Crystal & Space group & Theory & Result & measured \\
\hline
Ni7Si3 & C2/m & phonons alone in r2SCAN, at 300 K & mean free path of electrons at 300 K in r2SCAN, with any correction for spin-orbit coupling 6.4 nm; phonon-limited resistivity at 300 K in r2SCAN, with any correction for spin-orbit coupling 21.99 μΩ cm & - \\
α-lithium oxide & - & r2SCAN0 & formation energy -2.01 eV per atom & formation enthalpy -599 kJ/mol, or -2.07 eV/atom (298 K) \\